## cubic SiTe2 (Pa-3, no. 205), uniaxially strained by +1.6% along [111], zero transverse strain
r2SCAN meta-GGA results
mean distance to the closest neighbouring atom: 2.797 Å
d_min(Te–first shell): 2.789 Å
longest Te bond length in the first coordination shell: 3.404 Å

## orthorhombic Ti2NbNi3 (Amm2, no. 38)
r2SCAN meta-GGA results
remark: doubtful: it includes the strain energy of another functional's geometry
ΔEf: -0.02 eV atom⁻¹

## RePdO4 (P21/c)
SevenNet-l3i5 (machine-learned potential) results
G_VRH: 63.55 GPa
Young's modulus (Voigt–Reuss–Hill average): 161.7 GPa
ν (Hill average): 0.272
longitudinal wave speed cL in a polycrystal: 4.885 km/s
S-wave velocity of the polycrystalline material: 2.733 km/s
ΘD (elastic): 400.1 K

## hexagonal MoNi3Co2 (P-6m2, no. 187)
mBEEF results
net magnetization: 0.91 μB/atom